Computed values

[HSE] BeP2 (beryllium phosphide) [P41212, No. 92], (001) surface plane, thickness t = 4.2 Å: mean nearest-neighbour distance = 2.114 Å, slab thickness between the outermost nuclei = 2.775 Å, minimum distance between any two atoms = 2.107 Å